DD-PBE0 on HSE06 geometries predicts that Co at the Al position in wurtzite aluminum nitride (charge +1, spin 5/2, about C3v symmetry, nucleus: Al with 4 N at 1.88 to 1.94 Å, 3.1 Å from the atom with the most spin, mean of 3 alike) (remark: the isotropic part lacks core polarization) has a ²⁷Al Fermi contact coupling A_iso of 1.29 MHz and a ²⁷Al anisotropic hyperfine constant b (A∥ = a + 2b) of 0.89 MHz.

DD-PBE0 on HSE06 geometries predicts that N at the O position next to N at the O position in theta-alumina (charge -1, spin 1/2, on the O site with 3 Al at a mean 1.79 Å and the O site with 3 Al at a mean 1.79 Å, about C2h symmetry, nucleus: Al with 1 N at 1.85 Å and 5 O at 1.90 to 2.05 Å, 1.85 Å from the atom with the most spin, mean of 2 alike) (remark: this charge is never the stable one; the isotropic part lacks core polarization) has a ²⁷Al Fermi contact coupling A_iso of -21.2 MHz and a ²⁷Al anisotropic hyperfine constant b (A∥ = a + 2b) of -0.65 MHz.